DFT results

WSeTe, neutral W vacancy in a sheet, 36-atom cell by GGA-PBEsol (remark: doubtful) -> E_vac − E_F 4.88 eV
Mg₂ZnO₃ (P3̄m1), neutral vacant Mg site (site 1 of 3), cell size N_atoms = 48 by r²SCAN (remark: doubtful: the moment doesn't fit the electron count, so bands are partly filled on this k-mesh) -> total spin moment m_s of the cell 1.856 μB, largest single-site spin moment (m_max) 0.229 μB
Si₅C₄Ge (Cm), neutral vacant Si site (site 5 of 5), 30-atom supercell, referenced to the pure elements by DFT-LDA (remark: doubtful: it includes the strain energy of another functional's geometry) -> ΔE_f 0.51 eV
GaSe, neutral vacant Se site in a sheet, cell size N_atoms = 36 by GGA-PBEsol -> height difference Δz between the highest and lowest atoms 5.079 angstrom, mean outward relaxation of the nearest neighbours around the defect -0.280 angstrom, maximum host-atom displacement 0.336 angstrom
(112̄0) Cd₂SSe surface (R3m), t_film = 8.4 Å by GGA-PBE -> ionization energy 5.83 eV
SrH2 (Fm-3m) by GGA-PBE -> calculated band-gap energy 0.87 eV
BeCl₂ (P3̄m1), freestanding sheet, 2 ML by rev-vdW-DF2 -> electron affinity 1.91 eV
(100) GaAl₄As₅ surface (I4̄), t_film = 9.0 Å by PET-MAD-S 1.6+D3(BJ) (machine-learned potential) -> specific surface energy 1.56 J m-2
(100) Hg₂In surface (I4/mmm), t_film = 3.7 Å by PBE+D3 -> E_vac − E_F 3.79 eV
Mg₂Cd₃Te₅ (P1), Sb atom occupying a Te lattice site (site 5 of 5), substituted fraction x = 1/15 by GGA-PBE -> a-axis length 4.638 angstrom, unit cell dimension b 4.639 angstrom, length of lattice vector c 19.21 angstrom, doped-site bond distance d_avg, averaged over the 4 nearest neighbours 2.799 angstrom, relative change in volume per atom -0.172 %
BaS₂ (C2/c), neutral vacant Ba site, cell size N_atoms = 24 by RPBE -> total spin moment m_s of the cell 1.966 μB, largest single-site spin moment (m_max) 0.125 μB
chalcopyrite AgInS2 (I-42d), (110) surface, 6.3 Å film by GGA-PBE -> electron affinity 4.38 eV
Ge₂Si₅ (Cm) by HSE (remark: doubtful: the step to a band edge, which was taken from another method's bands, may not hold here) -> calculated widest gap in the density of states around E_F 1.240 eV, calculated E_LUMO − E_HOMO 1.240 eV
InGaN₂ (P3m1), neutral vacant Ga site (site 1 of 3), cell size N_atoms = 36 by GGA-PBEsol -> mean outward relaxation of the nearest neighbours around the defect 0.351 angstrom, maximum host-atom displacement 0.402 angstrom
MnCoPd₂ (Pmmm) by GGA-PBE -> a-axis length 2.772 angstrom, unit cell dimension b 3.720 angstrom, length of lattice vector c 5.481 angstrom, density 9.599 g/cm3, mean nearest-neighbour distance 2.685 angstrom, smallest interatomic separation 2.677 angstrom
(001) ScLuO₃ surface (C2/m), t_film = 5.9 Å by GGA-PBE -> electron affinity 2.23 eV